Computed values

crystal & space group & theory & volume [Å³ per atom] \\
\hline
PbMgSn2Cl8 & P2/m & r2SCAN+rVV10 & 28 \\